Simulation summary

| compound | space group | system | method | remark | result |
|---|---|---|---|---|---|
| beta-silicon nitride | #176 | Ge-on-N substitution (Ge_N), charge 0, spin 1/2, on the N site with 3 Si at a mean 1.73 Å, about C3h symmetry, nucleus: Si with 3 N at 1.71 to 1.73 Å and 1 Ge at 2.14 Å, 2.14 Å from the atom with the most spin, mean of 3 alike | hybrid DFT (HSE06) | this charge is never the stable one; the isotropic part lacks core polarization | A_iso(²⁹Si) 32.5 MHz; ²⁹Si anisotropic hyperfine parameter b (with A∥ = a + 2b) 1.82 MHz |
| the gas-phase dissociative electron attachment e⁻ + Hdmamp → CH2NMe2⁻ + (CH3)2COH | - | parent molecule: 1-dimethylamino-2-methyl-2-propanol | PBE0-D3(BJ)//ωB97X-D3(BJ) | not checked against measurements | 0 K thermochemical threshold energy 3.45 eV |
| loss of one H atom from adsorbed SiHI to the surface, forming SiI* and H*, on Si-terminated MoSi2(112) in the tetragonal phase | - | - | rev-vdW-DF2 | not checked against measurements; the surface itself rearranges | energy change of the surface reaction, each species adsorbed on its own -0.18 eV |
| bare Ru(0001) | - | reaction HfCp2Cl2 → C10H9Cl2Hf* + H* (by C-H scission; HfCp2Cl2 = dichlorobis(cyclopentadienyl)hafnium) at a full inhibitor layer of acetylacetone (enol) (bound by Hacac → C5H7O2* + ½ H2; 2.5 per nm²), 1.57 nm² cell | r2SCAN+rVV10 | an unconfirmed saddle; the inhibitors move aside, over an unknown barrier | reacting C···H separation at the transition state 1.57 angstrom; reacting H···Ru separation at the transition state 1.64 angstrom; reacting C···Ru separation at the transition state 2.05 angstrom |
| Si0.5Ge0.5(100), with OH on each dimer's Si and H on its Ge, on alternate sides of the row | - | reaction O-H* + SiMe3(NMe2) → O-SiMe3* + HNMe2 (SiMe3(NMe2) = (dimethylamino)trimethylsilane), 1.22 nm² cell | r2SCAN+rVV10 | one random arrangement of the alloy | dTS(H–N) of the bond formed in the reaction 1.04 angstrom; dTS(Si–O) of the bond formed in the reaction 2.31 angstrom; dTS(O–H) of the bond cleaved in the reaction 1.69 angstrom; dTS(Si–N) of the bond cleaved in the reaction 1.90 angstrom; lower bound on the saddle-point imaginary frequency 97 cm^-1; zero-point correction to the TS energy referenced to the separated reactants 0.12 eV |
| PtPb | #194 | J ∥ [-12-10] on (10-11), single crystal, Fuchs-Sondheimer-type diffuse surfaces with p = 0 | r2SCAN + a Boltzmann size-effect model | not checked against measurements; its bulk resistivity comes from a calculation that missed its lab check | 295 K resistivity of a square nanowire, 5 nm × 5 nm cross-section 31.2 uOhm cm; 295 K resistivity of a square nanowire, 10 nm × 10 nm cross-section 22.2 uOhm cm; 295 K resistivity of a square nanowire, 20 nm × 20 nm cross-section 17.7 uOhm cm |
| perovskite (SrTiO3)_4 containing 1 Sr-site La and 1 Ti-site Al | - | lowest arrangement found, (111) film at 0% biaxial strain, space group P1, pseudocubic axes a ≤ b ≤ c | DFT (LDA) | the same calculation in PBEsol on the r2SCAN+rVV10 structure missed its lab check; for one orientation of the dopants | optical relative permittivity parallel to a 5.63; ε∞ (E ∥ b) 5.76; optical permittivity ε∞ along c 5.72 |
| amorphous oxide of In and Zn in the atomic ratio 1:2 | - | Zn atom (with a share of the trapped electrons; neighbours O at 1.95, 2.03 and 2.06 Å; nearest metal In at 2.62 Å; 2.6 Å from the defect) at interstitial H (charge -1; as a hydroxyl; nearest metals Zn at 2.5 Å, Zn at 2.5 Å, Zn at 2.6 Å, Zn at 2.6 Å and In at 2.7 Å) | DFT (r2SCAN) | a learned potential made the glass; it may ionize in a larger cell; metals trap two of the electrons, and in HSE06 such forms are almost never as stable as charge +1 | number of s electrons gained within the atom's sphere on introducing the defect 0.08 |
| hydroxyl-covered wurtzite-type ZnO(0001) bearing 5.6 bridge-bonded OH groups per square nanometer | - | surface Zn atom (bonded to 3 O, and to N of the adsorbate; 0.7 Å below the adsorbate-free surface's top heavy atom) beside the adsorbed product of the step O-H* + Hf(NMe2)4 → O-Hf(NMe2)3* + HNMe2, 0.92 nm⁻² coverage | r2SCAN ΔSCF on r2SCAN+rVV10 geometries | its lab check passed, but had no case like this; the slab has an unscreened polarization field; the product may have lower forms | ΔBE_final(Zn 2p3/2) vs. substrate peak 0.32 eV |
| α-cristobalite SiO2(101) with 4.9 single silanols per nm² | - | ordered monolayer of the aminosilane C16H37NSi (O-H* + R-SiMe2(NMe2) → O-SiMe2R* + HNMe2, R = dodecyl), 2.45 molecules per nm², 2 per cell | r2SCAN+rVV10 on rev-vdW-DF2 geometries | not checked against measurements | grafting energy per molecule from the vapour onto the ungrafted surface (favourable when negative) -1.59 eV |
| solid Bi(OtBu)3 | - | crystalline molecular solid of P63 symmetry, 6 formula units per primitive unit cell | r2SCAN+rVV10//rev-vdW-DF2 | the same calculation in rev-vdW-DF2 missed its lab check on differences between like compounds | static energy of sublimation ΔE_sub, phonons and molecular vibrations excluded 127.4 kJ/mol; heat of sublimation at 298 K 122.5 kJ/mol |
| clean Ir(111) | - | etch step O2(g) → O (on 1 Ir) + O (on 3 Ir) (O2 breaking its O-O bond), 1.02 nm² supercell | r2SCAN+rVV10 | - | O–O distance at the saddle point, bond broken by the reaction 1.67 angstrom; lower bound on the imaginary frequency of the first-order saddle point 468 cm^-1 |
| α-PbO2-type TiO2 with 2 W for Ti and 1 Ti vacancy in 8 formula units | - | lowest arrangement found, stress-free | DFT (LDA) | the same calculation in r2SCAN+rVV10 missed its lab check; these methods wrongly put other TiO2 phases below rutile; the α-PbO2-type cell's phonons weren't tested | E − E_rutile 28.9 meV per formula unit |
| anatase TiO2 with 1 Ti replaced by Hf in a supercell of 8 formula units | - | (101) film at +2% biaxial strain, space group P1, the ideal anatase cell's axes, single domain at 0 K and fixed strain | DFT (PBEsol) | the same calculation in r2SCAN+rVV10 missed its lab check; the cell is polar, so this may be a frozen ferroelectric's response; r2SCAN+rVV10 missed a lab check of how strain shifts anatase's soft mode | polarisation response to a 1 MV/cm field normal to the film, in the more polarisable sense 4.84 μC/cm²; stored energy density at an out-of-plane field of 1 MV/cm in the softer direction 2.38 J/cm³ |
| amorphous oxide of In and Zn in the atomic ratio 1:5 | - | Zn atom (bonded to 4 O; 3.43 Å from the defect) at an O vacancy holding one H (charge -1; as H on metal; the missing O was bonded to 3 In; nearest metals In at 2.1 Å, In at 2.1 Å, In at 2.3 Å, In at 3.5 Å and Zn at 3.5 Å) | DFT (r2SCAN) | not checked against measurements; a learned potential made the glass; it may ionize in a larger cell; metals trap two of the electrons, and in HSE06 such forms are almost never as stable as charge +1; without the cell's charged background, about 0.2 eV higher per unit of positive charge; with the core hole its sign may differ | initial-state ΔBE(Zn 1s) vs. the Zn mean in the defect-free film -0.19 eV; defect-induced initial-state shift in the Zn 1s binding energy of the same atom -0.12 eV |
| 4H-silicon carbide | - | vacancy-vacancy pair (Va_C–Va_C), on two quasi-cubic C lattice sites, total spin moment 0 μB in the 0 charge state and 1 μB in the -1 charge state | HISS + one-dimensional multiphonon theory with HSE06 coupling | from an extrapolated curve; such values missed their lab check badly, and real capture can be far faster | electron capture cross section by direct multiphonon emission at 300 K for the defect in charge state 0 3.2e-16 cm² |
| HfWSi | Pnma | r2SCAN structure, axes b < a < c | HSE06 + Boltzmann transport with a constant mean free path | the same calculation in r2SCAN missed its lab check; a component's sign depends on the scattering that is assumed | weak-field ordinary Hall coefficient at 295 K with the magnetic field along the a axis -0.278 ×10⁻¹⁰ m³/C; ordinary RH at 295 K (H ∥ b, low-field limit, negative if electron-like) -3.09 ×10⁻¹⁰ m³/C; ordinary part of the weak-field Hall coefficient at 295 K for H//c (RH < 0 if electron-like) 0.681 ×10⁻¹⁰ m³/C; ordinary ⟨RH⟩ (295 K, B → 0, orientation average) -0.896 ×10⁻¹⁰ m³/C |
| silicon (100) surface, 2×1 dimer reconstruction, with one hydrogen atom on each dimer atom | - | reaction SiMe3(NMe2) → SiMe3* + NMe2* (opening one of the surface's Si-Si bonds; SiMe3(NMe2) = (dimethylamino)trimethylsilane), 1.18 nm² supercell, gas pressure 10 Pa | transition-state theory on r2SCAN+rVV10 | this method missed its lab check on sticking probabilities; with estimated vibrations | log₁₀ of the Arrhenius prefactor for the surface reaction starting from the adsorbed state, in s⁻¹, at 250 °C 11.1; log10 k_fwd (k_fwd in s⁻¹, adsorbed reactant) at 250 °C -9.9 |
| Al3Sc | Pm-3m | dissolved La, rich limits set by the pure elements or spontaneous vacancies, ignoring other compounds | optB86b-vdW on r2SCAN geometries | the same calculation in r2SCAN missed its lab check | Q (V_Al mechanism, equilibrium, Al-rich, from the most stable site) 5.74 eV; equilibrium Ea for Al-vacancy-assisted diffusion from the ground-state site, Sc-rich 2.54 eV |
| reactant complex of the gas-phase reaction Hf(CH3O)(MeCp)2(CH3) + B(OH)(OSiH3)2 → Hf(OB(OSiH3)2)(CH3O)(MeCp)(CH3) + MeCpH | - | singlet; second reactant: a molecular model of boron's hydroxyl; surface modeled: silica; MeCpH: 1-methylcyclopentadiene | PW6B95-D3(BJ)//ωB97X-D3(BJ) | not checked against measurements | relative enthalpy ΔH at 298 K (isolated reactants taken as zero) -63.0 kJ/mol |
| wurtzite GaN with 8.33% Mg and 8.33% Si on the cation sublattice | - | no applied stress, one SQS realization with cell contents Ga40Mg4Si4N48, uniformly poled (one domain) | DFT (r2SCAN) | not checked against measurements | piezoelectric stress constant e33 0.74 C/m²; piezoelectric stress constant e31 -0.41 C/m²; piezoelectric stress constant e15 -0.28 C/m²; e31,f piezoelectric coefficient of a substrate-clamped film -0.60 C/m² |
| gas-phase reaction GaF3 + H2S → GaF2(SH) + HF | - | - | ωB97M-V//PBE0-D3(BJ) | not checked against measurements; the saddle lies below the separated products; the reactants first form a complex; the barrier from the reactants' complex may be much higher | one-step barrier height in enthalpy at 298 K with respect to the free reactants -30.0 kJ/mol; GTS − ΣG(separated reactants) at 298 K and 1 bar, one step 12 kJ/mol; GTS − ΣG(separated reactants) at 500 K and 1 bar, one step 41 kJ/mol; GTS − ΣG(separated reactants) at 700 K and 1 bar, one step 70 kJ/mol |
| CF3COOH(ads) on bare α-phase Al2O3(0001) | - | adsorbed as the whole molecule, 0.73 per square nanometre | r2SCAN+rVV10 | at best metastable, as a reacted form is lower in r2SCAN+rVV10; a bond of the surface opens | largest change in O-H bond length on adsorption 0.030 angstrom |
| Ti substituting for Cu at the (211) twin boundary in θ-CuAl2 | - | 2.71 solute atoms per nm² | r2SCAN + Landauer transport | this method missed its lab check on pure metals' clean boundaries; may include another fault beside the boundary; a lower, rearranged form isn't counted; the solute changed the boundary's structure; may not be converged | additional specific resistance due to the solute 0.229 fΩ m²; area-specific resistance 1.14 fΩ m²; average electron reflection coefficient 52.1 %; Landauer conductance per unit cross-sectional area 0.4557 ×10¹⁵ S/m² |
| Pt(111) with a terrace Br coverage of 3.7 nm⁻² | - | etch step *PtBr + *Br → PtBr2(g) (the Pt is an adatom, and takes Br from the terrace), 1.07 nm² supercell | RPBE//r2SCAN+rVV10 | not checked against measurements; its electronic state is in doubt; other bonds change too | energy of reaction to the adsorbed products, desorption energy not included -0.40 eV |
| the reaction AlI3* → AlI2* + I* on Mo(111) | - | - | harmonic transition-state theory on RPBE//rev-vdW-DF2 | it probably has a faster way to split | log10 k_fwd (s⁻¹) at 200 °C 11.6; log10 k_fwd (s⁻¹) at 300 °C 11.7; log10 k_fwd (s⁻¹) at 400 °C 11.8; log10 of the reverse rate coefficient in s⁻¹ per surface site at 300 °C, for unit coverages of the reacting species 6.4; log10 of the reaction probability per gas-surface collision at 300 °C 0.0 |
| gaseous Nb(SiH3)F4 | - | name: tetrafluoro(silyl)niobium | r2SCAN-D4//ωB97X-D3(BJ) | not checked against measurements | ionisation energy (vertical) 10.03 eV; first adiabatic ionization energy (cation relaxes to a rearranged structure) 8.06 eV; EA (vertical) 1.00 eV; EA_adiab 1.90 eV; vertical detachment energy (VDE) of the anion 2.44 eV |
| β-ZrF4(100) | - | reaction Zr* + F* + CH3OH(g) → Zr(OCH3)* + HF(g) at a top Zr atom (originally bonded to 6 F), 1.54 nm² cell | ωB97M-V//r2SCAN+rVV10 | not checked against measurements | reaction energy of ligand uptake -0.06 eV |
| the aqueous cleavage of the Si-H bond of SiH(SiH3)2-H (a cluster model of silicon) by water | - | 1 further explicit water, in pure water, direct path with no adduct | ωB97M-V/C-PCM//B3LYP-D4 | this method missed its lab check; the change with temperature is unreliable | log10 k (Eyring, per bond, k in s⁻¹, 80 °C, pure water) -13.0; log10 k (Eyring, per bond, k in s⁻¹, 160 °C, pure water) -9.6 |
| indium phosphide | #216 | coherent twin interface on the (111) plane, rotation twin, 2% biaxial tensile strain in the plane | PBEsol on r2SCAN geometries | not checked against measurements | fault energy per unit area 12.8 mJ/m² |
| gas-phase ion-pair formation e⁻ + InMe2(O2CH) → InMe(O2CH)⁺ + CH3⁻ + e⁻ | - | - | r2SCAN-D4//ωB97X-D3(BJ) | not checked against measurements | 0 K thermochemical threshold energy 9.48 eV |
| C-type scandium oxide | - | B-on-Sc substitution (B_Sc), substitutional on Wyckoff letter d (multiplicity 24), surrounded by 6 oxygen atoms averaging 2.12 Å away | DFT (r2SCAN) | - | shortest B–O separation, defect charge +4 1.40 angstrom; B displacement from the ideal lattice site, charge state +4 0.98 angstrom; shortest B–O separation, defect charge +3 1.45 angstrom; B displacement from the ideal lattice site, charge state +3 0.78 angstrom; shortest B–O separation, defect charge +1 1.40 angstrom; B displacement from the ideal lattice site, charge state +1 0.95 angstrom |